First-principles data

r2SCAN with HSE06 band edges run on SrSc2F8 in C2/m, monoclinic, point defect Tm(Sr) (remark: further charges may be stable) finished: zero phonon line (hole capture at charge 0) = 7.25 eV, relaxation energy (hole capture at charge 0) = 0.52 eV, emission peak if radiative (hole capture at charge 0) = 6.73 eV, emission width at 300 K (hole capture at charge 0) = 0.39 eV
r2SCAN run on BaRuO4(001) slab in P2_1/c, monoclinic, terminated by a half-occupied layer of O over Ba finished: filled surface states above valence top = 0.50 eV, empty surface states below conduction bottom = 0.11 eV, tensile surface stress averaged over directions = 0.5 N/m
HSE06 run on Na5MnO4(110) slab in Pmn2_1, orthorhombic, terminated by Na over Na and O, from the bulk band edges finished: electron affinity = -0.68 eV
r2SCAN+rVV10 with HSE06 band edges run on C18H15CrNO3 in P-1, N vacancy finished: unpaired electrons (charge 0) = 1, unpaired electrons (charge -1) = 0.00
r2SCAN+rVV10 run on Tl5Te2Cl(101) slab in I4/mcm, tetragonal, terminated by a half-occupied layer of Tl over Te, Tl, Cl, Tl, Te and 3 Tl finished: surface energy = 0.32 J/m2
r2SCAN run on La2O2Te(101) slab in I4/mmm, tetragonal, terminated by a half-occupied layer of Te over O, from the bulk band edges finished: ionization energy = 5.14 eV
r2SCAN run on Ba2Yb(BO3)2Cl in P21/m finished: formation energy = -3.10 eV/atom
r2SCAN+rVV10 with HSE06 band edges run on Ba3TiS5 in I4/mcm, interstitial S finished: unpaired electrons (charge +2) = 0.00, unpaired electrons (charge +1) = 1, unpaired electrons (charge 0) = 0.00, unpaired electrons (charge -2) = 0.00